Computed values

At the r²SCAN on r²SCAN+rVV10 geometries level, intact adsorbed HfCl4 on amorphous Si3N4 with 4.3 F and 4.3 NH per nm² (coverage 0.86 per nm²) (remark: one small patch, and a learned potential made the glass; the surface is metastable, as it has a lower form) shows a vacuum level with the adsorbate relative to that of the adsorbate-free surface of 1.23 eV.
At the r²SCAN on r²SCAN+rVV10 geometries level, reacted atomic N (turned into NH (with H from the slab, on O)) on a-Al$_{2}$O$_{3}$ with OH coverage of 7.2 nm⁻² (θ = 0.90 nm⁻²) (remark: one small patch, and a learned potential made the glass; the surface is metastable, as it has a lower form; other products may be lower) shows a vacuum level with the adsorbate relative to that of the adsorbate-free surface of -0.09 eV.